compound, space group, case, functional, remark, result
one adsorbed Al atom on the bare (100) surface of ZrN, -, -, transition-state theory on RPBE with r²SCAN+rVV10's prefactor, the same calculation in r2SCAN+rVV10 missed its lab check on barriers; the program warned about an electronic state, per-path rate constant for hopping in the lowest-barrier direction at 25 °C 1.7e-05 s⁻¹; per-path rate constant for hopping in the lowest-barrier direction at 100 °C 0.060 s⁻¹; per-path rate constant for hopping in the lowest-barrier direction at 250 °C 640 s⁻¹; per-path rate constant for hopping in the lowest-barrier direction at 400 °C 110000 s⁻¹
interstitial H in non-crystalline In-Zn oxide of metal ratio In:Zn = 1:5, -, "150-atom sample no. 4, Fermi level at the conduction band minimum, against ½H2", HISS, "a learned potential made the glass; the activation energy is too high, to judge by measurements", "E_f + E_m (lowest formation energy, long-range migration barrier), q = +1 0.23 eV"
"aqueous oxidation of the Si-Si bond of SiH-Si at a corner of a ten-atom cage cut from silicon and capped with H, as on a (111) face (a cluster model of silicon) by peracetic acid with HF", -, "3 further explicit waters, etchant at 1 mol/L, its parts already together, multistep oxidation", r²SCAN-D4/SMD//B3LYP-D4, this method missed its lab check, "complexation free energy at 25 °C (reactant complex minus separated reactants) 26.2 kJ mol⁻¹; Gibbs free energy of the intermediate (adduct) relative to the separated reactants at 25 °C 98.4 kJ mol⁻¹; G(TS2) − G(separated reactants) for Si–O bond making, Si–Si and O–O bond breaking and H transfer at 25 °C 84.8 kJ mol⁻¹; free energy of the product complex with respect to the isolated reactants at 25 °C -425.6 kJ mol⁻¹"
bare InAs (110) substrate, -, "surface In atom (bonded to 3 As, and to O of the adsorbate; 0.6 Å below the adsorbate-free surface's top heavy atom; one of 2 alike) beside the adsorbed product of the step MoO2Cl2 → MoO2Cl* + Cl*, coverage 0.64 per nm²", r²SCAN ΔSCF on r²SCAN+rVV10 geometries, "its lab check passed, but had no case like this; the product may have lower forms", binding energy offset of the indium 3d5/2 photoemission peak from the substrate's own peak 0.09 eV; initial-state part of BE(In 3d5/2) − BE(substrate In 3d5/2) -0.12 eV; final-state component of the In 3d5/2 CLS (referenced to the substrate line) 0.21 eV
surface reaction CH3OH_ads → CH2OH_ads + H_ads on Mo(110) with 5.3 × 10¹⁴ cm⁻² of preadsorbed Cl, -, 1.12 nm² cell, rev-vdW-DF2, "this method missed its lab check on clean surfaces' barriers; the layer rearranges into a higher form than its reference, and a lower one may exist; the barrier may be too high, as the path starts above the reactants' lowest state", reverse barrier referenced to the products adsorbed separately 0.95 eV
"thermal ALD of Ni on Ni(111) from Ni(tmeda)Cl2, then HCHO", -, "doses: 10 Pa for 2 s then 100 Pa for 10 s, with 5 s purges, tmeda: tetramethylethylenediamine", a mean-field microkinetic model on rev-vdW-DF2 (worse than guessing on published processes), "this model missed its lab check; may miss an oxide, with no Hubbard U; the model has no sink for the precursor's carbon, so any that stays limits growth; the film may be impure", "ALD window lower temperature limit, 50–400 °C scan 225 °C"
"Si0.5Ge0.5(100)-(2×1), with one H on each dimer atom, then modified (added HF: 3.3 per nm²)", -, "recoil ejection of SiHF from the surface, kick along the outward normal to the group SiHF as a whole, which has 2 Si-Ge bonds to the surface and whose Si lies 3.13 Å below the highest atom, 1.22 nm² cell at 0 K, one trajectory after a recoil of 5.479 eV", r²SCAN molecular dynamics, -, maximum retarding force on the recoiling SiHF fragment 3.22 eV/Å; SiHF displacement along the outward normal at peak force 0.950 Å; outgoing polar angle θ_out of SiHF at the point of escape 32 °; in-plane COM kinetic energy of the outgoing SiHF as it escapes the surface 0.06 eV; KE_rot + KE_vib of SiHF as it clears the surface 0.42 eV; kinetic energy in the slab upon escape of the SiHF species 0.58 eV
orthorhombic Si2Zr, No. 63, "Rh at the Zr position, rich limits set by the pure elements or spontaneous vacancies, ignoring other compounds", optB86b-vdW on r²SCAN geometries, not checked against measurements, "defect formation energy of dissolved Rh, Zr-rich chemical potentials, bulk Rh reference 2.16 eV; defect formation energy of dissolved Rh, Si-rich chemical potentials, bulk Rh reference 0.15 eV"
reaction Rh(MeCp)(chd)* → Rh(chd)* + (MeCp)* on Rh(111) precovered with 1.3 (MeCp) per nm², -, "1.57 nm² cell, chd: 1,3-cyclohexadiene", rev-vdW-DF2, this method missed its lab check on clean surfaces' barriers; any barrier to entering the layer is left out; the saddle is mainly another motion than the bond's breaking, "transition-state level on the energy profile, with the gas-phase reactant as zero -0.42 eV"
Si-I, -, "substitutional C neighboring an interstitial Fe atom, net spin 3 μB at charge +1 and 2 μB at charge 0, in a metastable form at charge +1", DFT (r2SCAN), the pair isn't bound at some charges; this method missed its lab check, (+1/0) level relative to the valence band maximum 0.16 eV; (+1/0) level's depth below the conduction band minimum 0.61 eV
"a Si dangling bond (backed by one Ge, one O and one Si) near the interface of HfO2/SiO2 on Si0.75Ge0.25(001) strained to Si", -, "0.6 Å into the Si0.75Ge0.25 from interface 1, the upper (001) face of Si0.75Ge0.25 against SiO2, total charge 0, reaction: Si• + H2O → Si-OH + H", LC-ωPBE, "one path at one site in one model; the released atom ends up bonded, not free; an end point may not be fully relaxed; not checked against measurements", energy of the transition state with respect to the neutral dangling bond plus free H2O 0.73 eV
indium in place of an ruthenium atom in amorphous Ru80P20, -, mean over sites, DFT (r2SCAN), a learned potential made the glass, electrons lost by In according to Bader charge analysis 0.66 e; Bader atomic volume of In 14.1 Å³; on-site magnetic moment of In 0 μ_B; separation of the indium atom from its closest neighbor 2.64 Å
amorphous gallium zinc oxide with an atomic Ga:Zn ratio of 2:1, -, "Zn atom (bonded to 4 O at 1.94 to 2.03 Å), defect-free, quenched sample 3", r²SCAN with semicore states, such values missed their lab check; a learned potential made the glass, ⁶⁷Zn quadrupolar coupling constant C_Q -19.9 MHz
rutile GeO2, No. 136, "Hg at the Ge position, charge -1, spin 1/2, about D2h symmetry, nucleus: Ge with 6 O at 1.85 to 1.90 Å, 3.45 Å from the atom with the most spin, mean of 4 alike", r²SCAN on HSE06 geometries, -, nuclear quadrupole coupling constant C_Q of ⁷³Ge 10.9 MHz; local spin population from Voronoi analysis 0.000 electrons
Al2MgO4 spinel, -, Mn at the Mg position, r²SCAN with HSE06 band edges, such peaks were too low in GaN; this method missed its lab check on levels, PL peak position for radiative electron capture by the +1 charge state 3.31 eV
the aqueous cleavage of the Si-Si bond of SiH(OSiH3)2-SiH3 (a cluster model of silicon's native oxide) by OH⁻, -, "3 further explicit waters, etchant at 1 mol/L, associative path", ωB97M-V/SMD//B3LYP-D4, this method missed its lab check, ΔG‡ component at 25 °C from the electronic energy in vacuum -80.9 kJ mol⁻¹; continuum solvation contribution to ΔG‡ at 25 °C 53.2 kJ mol⁻¹; ΔZPVE term in ΔG‡ (25 °C) 4.2 kJ mol⁻¹; ΔH_therm contribution to ΔG‡(25 °C) -3.2 kJ mol⁻¹; contribution of the entropy of activation to ΔG‡ at 25 °C (−TΔS‡) 62.5 kJ mol⁻¹
monoclinic O2Zr, -, "Al at the Zr position, charge -1, C1 symmetry, atom: the defect's Al, with 6 O as neighbours", DFT (r2SCAN), -, largest principal self-force constant with all other atoms frozen 15.7 eV/Å²; self-force constant along the middle principal axis with the rest of the lattice frozen 12.1 eV/Å²; on-site force constant along the softest direction (all other atoms fixed) 8.11 eV/Å²
slab of Pca2_1 Hf0.5Zr0.5O2(001) in contact on both sides with the Si face of short-circuited CoSi2(001) electrodes, -, "8 cation planes thick, ordered alloy, fluorite-type CoSi2 strained to fit the film, abrupt single-domain model, polarization counted from cubic fluorite, with 1 O added for each outermost cation at its top interface, polarized away from the top interface", LDA on r²SCAN+rVV10 geometries, not checked against measurements; the electrode is strained by up to 5.1%; includes any change in the interface's reconstruction, uncorrected reaction energy for adding oxygen to the stoichiometric interface from O2 at 0 K -4.64 eV per O added
reaction AlH3(N(CH3)3)* → AlH3* + N(CH3)3* on Al/Sc-terminated Al3Sc(111) precovered with 2.5 acac per nm², -, "2.03 nm² cell, acac: acetylacetonate", harmonic transition-state theory on rev-vdW-DF2, "this method missed its lab check on clean surfaces' barriers; it may split as it lands; the barrier may be too high, as the path starts above the reactants' lowest state; may be too fast, as any rise to the separated fragments isn't counted", decadic logarithm of the forward rate coefficient in s⁻¹ at 200 °C -1.0; decadic logarithm of the forward rate coefficient in s⁻¹ at 300 °C 1.5; decadic logarithm of the forward rate coefficient in s⁻¹ at 400 °C 3.2
"hydrogenated amorphous silicon, with 10% H (modelled as H12Si108)", -, "reaction Si-H + NH3 → Si-NH2 + H2 of one molecule with one Si-H bond, at one 1.5 Å bond picked as typical, with the attacked Si bonded to H at 1.50, Si at 2.33, Si at 2.35 and Si at 2.48 Å, and the leaving H to 1 Si", r²SCAN on r²SCAN+rVV10 geometries, the same calculation in r2SCAN+rVV10 missed its lab check on reaction energies; a learned potential made the glass; some cells of the glass have a lower form, "energy change on reaction (starting from the free gas and the empty glass, by-product lost to the gas phase, negative if energetically favoured) 0.06 eV"
amorphous InGaZnO4 slab bearing 6.9 OH per square nanometer of surface, -, "band of the Si-O stretch of O bonded to Ga and Si (one mode per cell) at the reacting site after the step O-H* + Si2Cl6 → O-Si(SiCl3)Cl2* + HCl (SiCl3 = trichlorosilyl), 1.2 nm² cell", rev-vdW-DF2, "not checked against measurements; one small patch, and a learned potential made the glass; the product may have lower forms", absolute IR intensity A per cell (E-field perpendicular to the surface) 34 km/mol
bare Ag(111), -, "ordered monolayer of the phosphonic acid C6H7O3P (R-PO(OH)2 → RPO3* + H2, R = phenyl), 3.97 molecules per nm², 2 per cell", r²SCAN+rVV10 on rev-vdW-DF2 geometries, this kind of calculation missed its lab check; such changes were mostly too negative, Φ_coated − Φ_uncoated 0.46 eV
RuTi, Pm-3m, "Rh on Ti's site, rich limits set by the pure elements or spontaneous vacancies, ignoring other compounds", DFT (r2SCAN), not checked against measurements, "defect formation energy of dissolved Rh, Ru-rich chemical potentials, bulk Rh reference 0.97 eV; defect formation energy of dissolved Rh, Ti-rich chemical potentials, bulk Rh reference 2.67 eV"
wurtzite AlN, No. 186, "Zn at the Al position neighboring Zr at the Al position, charge -1, spin 1/2, about Cs symmetry, nucleus: Al with 4 N at 1.84 to 1.90 Å, 3.26 Å from the atom with the most spin, mean of 2 alike", hybrid DFT (HSE06), the isotropic part lacks core polarization, smallest-magnitude principal component of A(²⁷Al) 12.5 MHz; intermediate-magnitude principal component of A(²⁷Al) 13.2 MHz; largest-magnitude principal component of A(²⁷Al) 16.4 MHz
β-Ga2O3, -, "As at the Ga position, charge +1, spin 1/2, on the Ga site with 4 O at a mean 1.84 Å, about Cs symmetry, nucleus: Ga with 6 O at 1.91 to 2.10 Å, 3.52 Å from the atom with the most spin, mean of 2 alike", hybrid DFT (HSE06), this charge is never the stable one; the isotropic part lacks core polarization, gallium-69 hyperfine parameter along the principal axis of weakest coupling 23.0 MHz; ⁶⁹Ga principal hyperfine coupling constant (second largest in magnitude) 23.1 MHz; largest-magnitude principal value of the ⁶⁹Ga hyperfine tensor 30.4 MHz
"GaN(10-10), with one NH2 on each top Ga and one H on each top N", -, "band of the symmetric N-H stretch of weakly hydrogen-bonded NH2 bonded to Ga (one mode per cell) at the reacting site after the step N-H* + HfCl4 → N-HfCl3* + HCl, 1.0 nm² cell", DFT-PBEsol, "not checked against measurements; the product may have lower forms; rough, from few k-points", total in-plane IR intensity per cell (both components added) 10 km/mol
interstitial F near the interface of amorphous HfO2 on amorphous In3GaZn2O8, -, "0.6 Å into the amorphous HfO2 from interface 2, bonded to 1 Hf at charge +1, bonded to 2 Hf at charge -1", hybrid DFT (HSE06), one site in one model; includes a wider rearrangement of the stack; involves a charge at which the stack's own anions bond to each other; not converged with the cell's size; this method missed its lab check; includes rebonding, ΔQ (+1/-1) 17.9 amu^½ Å
the aqueous cleavage of the Al-N bond of Al(NH2)2(NH3)-NHAl(NH2)2(NH3) (a cluster model of AlN) by HCl, -, "3 further explicit waters, etchant at 1 mol/L, its parts already together, direct path with no adduct", ωB97M-V/SMD//B3LYP-D4, "this method missed its lab check; includes the metal's uptake of water; the metal may hold too few waters; forms with a further bridge, which can be much lower, were left out", electronic energy ΔE of the prereaction complex referenced to the free reactants -417.0 kJ mol⁻¹; electronic energy of the transition state relative to the separated reactants (Al-Cl forms and Al-N breaks) -303.8 kJ/mol; ΔE_elec of the product complex vs. separated reactants -363.1 kJ mol⁻¹
4H-CSi, -, "N at the C position neighboring Ti at the Si position, 4H polytype, charge 0, spin 1/2, on the hexagonal site of C and the quasi-cubic site of Si, about Cs symmetry, nucleus: Ti with 3 C at 2.01 to 2.13 Å and 1 N at 2.11 Å, part of the defect and with the most spin", PBEsol on HSE06 geometries, -, local spin population from Voronoi analysis 0.666 electrons
amorphous HfO2 on amorphous InGaZnO4, -, "Sn on Ga's site (charge +1; 3.3 Å into the amorphous InGaZnO4 from the interface; nearest its centre are Sn at 0.0 Å, O at 2.0 Å and O at 2.0 Å) in a stack", PBEsol on HSE06 geometries, atoms' shifts narrowly missed their lab check; one small model of the interface; includes a wider rearrangement of the stack, "initial-state ΔBE(Ga 2p) due to the defect (single atom, lower ΔBE of 2 site types 3.0 Å from defect center) -0.08 eV; initial-state Ga 2p BE shift due to the defect for the atom with the higher of 2 distinct values 3.0 Å from its center 0.67 eV; defect-induced In 3d core-level binding-energy shift without final-state effects, for an individual atom 3.2 Å from the defect centre 0.14 eV; defect-induced Ga 2p core-level binding-energy shift without final-state effects, for an individual atom 3.3 Å from the defect centre 0.23 eV; defect-induced Zn 2p core-level binding-energy shift without final-state effects, for an individual atom 3.5 Å from the defect centre 0.26 eV; defect-induced O 1s core-level binding-energy shift without final-state effects, for an individual atom 3.6 Å from the defect centre 0.03 eV"
hexagonal Os, No. 194, substitutional In, DFT (r2SCAN), -, QTAIM atomic charge q(In) 0.78 e; atomic magnetic moment of indium 0 μ_B; relaxation volume 5.1 Å³; d_min(In-Os) 2.75 Å
yttrium substituting for hafnium near the interface of amorphous HfO2 on amorphous SiO2, -, "0.1 Å into the amorphous HfO2 from interface 2, at a site bonded to 7 O", DFT (r2SCAN), one site in one model; shallow levels aren't counted, thermodynamically stable charge state for all Fermi levels in the gap of amorphous HfO2 -1 e